formula	system	method	remark	result
amorphous InGaO_x (In/Ga = 2/1)	O atom (neighbours Ga at 1.87 Å (which has 4 O), Ga at 1.91 Å (4 O), In at 2.33 Å (6 O), In at 2.37 Å (7 O); 3.96 Å from the defect) at an O vacancy (charge 0; the missing O was bonded to 3 In and 1 Ga; nearest metals In at 2.0 Å, In at 2.1 Å, In at 2.1 Å, Ga at 2.3 Å and Ga at 4.0 Å), 1 eV broadening, energy scale calibrated to ZnO's measured peak	LAK with a full core hole on r²SCAN geometries	such values missed their lab check; a learned potential made the glass; it may ionize in a larger cell	onset of the O K-edge absorption (where the cross-section reaches 0.25 Mb) 532.24 eV; centroid of the O K-edge absorption (over 528 to 548 eV) 538.78 eV; peak energy of the O K-edge absorption (1st of 4 peaks) 533.8 eV; peak energy of the O K-edge absorption (2nd of 4 peaks) 536.7 eV; peak energy of the O K-edge absorption (3rd of 4 peaks) 541.7 eV; peak energy of the O K-edge absorption (4th of 4 peaks) 546.3 eV
1.5% biaxially compressed SiO2/Si(001)	O atom (bonded to 2 Si at 1.61 to 1.67 Å with an angle of 135°; 3.3 Å from the defect's centre; 0.8 Å into the amorphous SiO2 from the interface) at a Si dangling bond (backed by three Si) (charge -1; 0.5 Å into the Si from the interface) in a stack	PBEsol ΔSCF on HSE06 geometries	atoms' shifts narrowly missed their lab check; one small model of the interface	core-level O 1s binding-energy shift (relative to the same atom without the defect) -0.47 eV; initial-state part of the O 1s shift (relative to the same atom without the defect) -0.48 eV; final-state (screening) part of the O 1s shift (relative to the same atom without the defect) 0.01 eV
SiH3CH3* → SiH2CH3* + H* reaction on dmap-precovered (1.9 dmap/nm²) NiSi(111) with Ni/Si termination	1.54 nm² cell, dmap: 1-dimethylamino-2-propoxide	harmonic transition-state theory on optB88-vdW//rev-vdW-DF2	the same calculation in rev-vdW-DF2 missed its lab check on clean surfaces' barriers; an adsorbed state may be short-lived; the layer has a lower arrangement that the search missed; the saddle has no imaginary mode on a rigid slab; the barrier may be too low, as DFT didn't follow the whole path	log10 of the forward rate constant in s⁻¹ (200 °C) 10.3; log10 of the forward rate constant in s⁻¹ (300 °C) 10.4; log10 of the forward rate constant in s⁻¹ (400 °C) 10.5
a free-standing (100) film of 8 cation layers cut from rock salt (Fm-3m) MgO	2×2 cell, with 4 HF taken up on each face per 35 Å² cell	r²SCAN+rVV10	not checked against measurements	surface stress along the cell's 5.92 Å edge (positive if tensile) 3.10 N/m; surface stress perpendicular to the cell's 5.92 Å edge (positive if tensile) -0.47 N/m; magnitude of the shear surface stress along the cell's 5.92 Å edge 0.00 N/m